Calculated properties

Q: What does HSE06-D3(BJ)//r2SCAN+rVV10 give for the reaction Zr* + F* + Si(CH3)3(OCH3)(g) → Zr(OCH3)* + SiF(CH3)3(g) at a top Zr atom (originally bonded to 6 F; already out on the surface, 6.4 Å from its lattice site) on fluorinated m-ZrO2(-111), F areal density 18.0 × 10¹⁴ cm⁻² (rebuilt surface geometry, in-plane cell area 1.33 nm²) (remark: not checked against measurements; includes a rearrangement of the surface; the surface has many rebuilt forms, and lower ones may exist; the surface is metastable, as it has a lower form)?
A: The ΔE of ligand uptake is -0.21 eV.

Task: estimate the ωB97M-V//r2SCAN+rVV10 result for the reaction Zr* + F* + Hdmae(g) → Zr(dmae)* + HF(g) (dmae = 2-dimethylaminoethoxide) at the added Zr atom (originally bonded to 6 F) on β-ZrF4(100) with one added ZrF4 unit (1.54 nm² cell) (remark: not checked against measurements).
Answer: ΔE of ligand uptake -1.16 eV

Task: estimate the rev-vdW-DF2//r2SCAN+rVV10 result for the reaction AlBr2* + F* + SiBr4(g) → AlBr3* + SiFBr3(g) at a top Al atom (originally bonded to 5 F) on (11-20) surface of α-AlF3 (1.39 nm² surface cell) (remark: not checked against measurements; a state may be metastable).
Answer: ΔE of ligand uptake 0.15 eV

Task: estimate the HSE06-D3(BJ)//r2SCAN+rVV10 result for the reaction AlCl3* + DME(g) → AlCl3(DME)* (DME = 1,2-dimethoxyethane) at a top Al atom (originally bonded to 3 O) on bare α-Al2O3(0001) (1.37 nm² cell) (remark: not checked against measurements; a state may be metastable).
Answer: ΔE of ligand uptake 0.64 eV